r2SCAN meta-GGA run on alpha-Bi₂O₂(SeO₃) finished: D_calc = 7.40 g/cm3, energy above the convex hull of competing phases = -52 meV per atom, atomization energy per atom = 3.86 eV per atom
r2SCAN meta-GGA run on Ba₄CaZnSi₈B₄O₂₈(111̄) (space group Cm, no. 8) finished: specific surface energy = 1.01 J m-2
RPA, on RPBE's structures run on Zr5C3N2 (space group R-3m), (0001) surface, sites: 1 finished: RPA adsorption energy of H = -2.30 eV
r2SCAN+rVV10 run on LiSbF₄ (space group P2₁/c, no. 14) finished: net magnetization = 0.00 μ_B/atom
r2SCAN meta-GGA run on V₆IrGa(211) (space group Pm3̄, no. 200) finished: specific surface energy = 2.92 J m-2
DFT (PBEsol) run on TiCoSi (space group Pnma, no. 62) finished: D_calc = 5.91 g/cm3, energy above the convex hull of competing phases = -73 meV per atom, total DOS at the Fermi energy = 0.88 per eV per atom
r2SCAN+U run on Y₁₆Mo₁₅O₄₈Se(001) (space group P1̄, no. 2) finished: specific surface energy = 1.50 J m-2
r2SCAN+rVV10 with independent particles and HSE06's gap, at long wavelengths run on Sb₁₆Se₂₁S₃ (space group P1̄, no. 2), gap: HSE06, wavelength: 589, thickness: 500 finished: n(0) (IPA) = 3.79, Δn(ω→0) in the IPA = 0.632
r2SCAN meta-GGA run on CoNi₂(110) (space group Immm, no. 71) (remark: on (110), N next to Co and Ni, H to Ni) finished: Ea(NH₃* dissociation, r2SCAN) = 1.23 eV, activation barrier Ea for dissociative adsorption of NH₃(g) calculated with the r2SCAN functional = 0.37 eV, r²SCAN transition state energy for dissociative chemisorption of NH₃ = 0.367 eV
RPBE run on RbCuSn3 (space group I4mm), (001) surface (remark: on the Cu side of (001), C next to Cu, O to Cu and Sn, at a higher saddle than the lowest, with the bond at 1.38 Å) finished: CO₂ dissociation TS energy (RPBE) = 1.72 eV
r2SCAN+rVV10 run on NaSrP (space group P6̄2m, no. 189) finished: mean atomic volume = 25.0 Å³ per atom
r2SCAN meta-GGA run on AgSbSe(100) (space group Pnma, no. 62) (remark: on (100), next to Ag and Se, at a higher saddle than the lowest, with the bond at 1.83 Å) finished: r²SCAN transition state energy for dissociative chemisorption of H₂ = 1.58 eV
r2SCAN meta-GGA run on YPt₂B (space group P6₂22, no. 180) finished: calculated energy band gap = 0.00 eV
the study of doping limits (r2SCAN, against HSE06's band edges) run on Cs₃BP₂ (space group C2/c, no. 15) finished: E_CBM − E_pin for n-type doping = -0.10 eV, p-type pinning level E_pin − E_VBM = 0.20 eV, lower of the two doping limits, each measured into the gap from its band edge = -0.10 eV
r2SCAN meta-GGA run on Sc₃TlB(210) (space group Pm3̄m, no. 221) finished: work function Φ = 3.22 eV
r2SCAN0 run on BaBiHf₇O₁₆ (space group P1, no. 1) finished: mean atomic volume = 12.8 Å³ per atom
r2SCAN meta-GGA run on Pd₅Pt₄ (space group I4/mmm, no. 139) finished: mean atomic volume = 15.2 Å³ per atom
HSE06 hybrid DFT run on Zn₄MnS₅ (space group P3m1, no. 156) finished: calculated minimum direct band gap = 3.12 eV
r2SCAN meta-GGA run on CaBiO₃(21̄1̄3) (space group R3, no. 146) (remark: may be polar) finished: specific surface energy = 0.75 J m-2
r2SCAN+rVV10 run on KZnAs(0001) (space group P6₃/mmc, no. 194) (remark: may be polar) finished: specific surface energy = 0.95 J m-2
r2SCAN meta-GGA run on Li3PaS4 (space group P2/c) finished: formation enthalpy = -1.70 eV per atom
r2SCAN meta-GGA run on Cu₂SnTeS₂ (space group Imm2, no. 44) finished: net magnetization = 0.00 μ_B/atom
r2SCAN+rVV10 run on Na3ZnSb3 (space group C2/m) finished: mean atomic volume = 26.9 Å³ per atom
r2SCAN meta-GGA run on V4Fe5Zn (space group P4/mmm), (001) surface finished: fluorine adsorption energy calculated with the r²SCAN functional = -1.373 eV
r2SCAN+rVV10 run on BiSb₃Te₆ (space group Cm, no. 8) finished: formation enthalpy = -0.17 eV per atom
HSE06 hybrid DFT run on Cu₂CdSnTeSe₃ (space group Cm, no. 8) finished: calculated minimum direct band gap = 0.57 eV, calculated Eg (with SOC) = 0.47 eV
r2SCAN meta-GGA run on Zr₄Al₂S (space group C2/m, no. 12) finished: D_calc = 5.34 g/cm3, energy above the convex hull of competing phases = 41 meV per atom, atomization energy per atom = 5.53 eV per atom, total DOS at the Fermi energy = 0.63 per eV per atom
r2SCAN meta-GGA run on K₂Nb₃F₉(111̄) (space group C2/m, no. 12) finished: specific surface energy = 0.24 J m-2
r2SCAN+U run on monoclinic perovskite BiMnO₃ (space group C2/c, no. 15) finished: bulk modulus K = 105 GPa
an optimally tuned hybrid (PBE-based) run on Ba₂BiInS₅ (space group Cmc2₁, no. 36) finished: tuned short-range Hartree–Fock exchange fraction = 24.4 %, WF spread Ω for the orbital used to tune the hybrid = 2.47 Å²
r2SCAN meta-GGA run on ZrCrSi(013) (space group Pnma, no. 62) finished: specific surface energy = 2.12 J m-2
DD-RSH-CAM run on Al₂Si₄O₁₀(O₂) (space group P1̄, no. 2) finished: calculated energy band gap = 9.62 eV